Calculated properties

We ran DFT-PBEsol on a neutral Te vacancy (next to 4 Ga and 2 In) in In2GaTe2Se in I4mm (30-atom cell, from the pure elements) and found that its defect formation energy is 0.96 eV.
When a neutral vacant Ba site (site 2 of 2) in BaBiO3 in #146 (30-atom supercell, referenced to the pure elements) is calculated with DFT-PBEsol, the defect formation energy is 6.70 eV.
We ran DFT-PBEsol on a neutral vacant Np site in NpOSe in #129 (24-atom supercell, referenced to the pure elements) (remark: doubtful) and found that its defect formation energy is 5.06 eV.
When a neutral vacant Al site in TiAl in #141 (36-atom cell, Ti-rich growth conditions) is calculated with DFT-PBEsol, the defect formation energy is 2.13 eV.
When a neutral vacant Ta site (site 2 of 3) in Ta3Si5C8 in #6 (32-atom supercell, referenced to the pure elements) is calculated with PET-OMat-S (machine-learned potential), the defect formation energy is 2.18 eV.
We ran r2SCAN+SOC on a neutral Ga-on-Pt antisite (11-fold site) in Pt5GaP in #123 (28-atom supercell, referenced to the pure elements) (remark: doubtful: it includes the strain energy of another functional's geometry) and found that its defect formation energy is 0.62 eV.
We ran vdW-DF-cx on a neutral vacant In site (5-fold site) in CaPd2In7 in #139 (30-atom supercell, referenced to the pure elements) (remark: doubtful: it includes the strain energy of another functional's geometry) and found that its defect formation energy is 1.35 eV.
When a neutral Sr-on-Cu antisite (site 2 of 2) in SrCu3O4 in #65 (32-atom supercell, referenced to the pure elements) is calculated with r2SCAN+D3(BJ) (remark: doubtful: it includes the strain energy of another functional's geometry), the defect formation energy is -3.76 eV.
We ran MACE-MPA-0+D3(BJ) (machine-learned potential) on a neutral vacant S site (site 3 of 3) in La3CoGaS7 in #173 (24-atom supercell, referenced to the pure elements) and found that its defect formation energy is 2.80 eV.
We ran DFT (r2SCAN) on a neutral vacant O site in LuScB2O6 in #148 (40-atom supercell, referenced to the pure elements) and found that its defect formation energy is 6.90 eV.
When a neutral In-on-Ag antisite in SrAgIn2 in #63 (32-atom supercell, referenced to the pure elements) is calculated with PET-OMat-S (machine-learned potential), the defect formation energy is -0.02 eV.
We ran hybrid DFT (HSE06) on neutral N in an interstitial position in Mg2RhIn3 in #51 (24-atom supercell, referenced to the pure elements) (remark: doubtful: it includes the strain energy of another functional's geometry) and found that its defect formation energy is 1.80 eV.